Calculated properties

DFT-r2SCAN run on Co (space group Fm-3m), Mn-O pair (Mn on Co's site and interstitial O), 108-site supercell, 3.09 Å apart, sharing 3 host neighbours, O beside 6 Co, parallel moments finished: magnetic moment on the Mn atom = 3.48 μ_B, magnetic moment on the O atom = 0.18 μ_B
RPBE on r2SCAN geometries run on tungsten (space group Pm3̄n), vacancy-mediated Mn diffusion, on W's site, paired with a vacancy of W finished: local magnetic moment on Mn in the most stable configuration = 1.51 μ_B
DFT-r2SCAN run on Cu (space group Fm-3m), Mn-Ti pair (Mn on Cu's site and Ti on Cu's site), 108-site supercell, 2.67 Å apart, on lattice sites 2.53 Å apart, sharing 4 host neighbours, antiparallel moments finished: magnetic moment on the Mn atom = 3.78 μ_B, magnetic moment on the Ti atom = 0.47 μ_B
PBEsol on r2SCAN geometries run on trimolybdenum silicide (space group Pm3̄n), Mo-site Mn (MnMo) finished: magnetic moment on the Mn atom = 0.43 μ_B
DFT-r2SCAN run on molybdenum (space group Im3̄m), Mn-Mn pair (Mn on Mo's site), 108-site supercell, 3.11 Å apart, on lattice sites 3.15 Å apart, sharing 4 host neighbours, parallel moments (remark: the functionals find different magnetic states; this functional magnetizes the host in some of these cells, perhaps spuriously) finished: magnetic moment on the Mn atom = 3.42 μ_B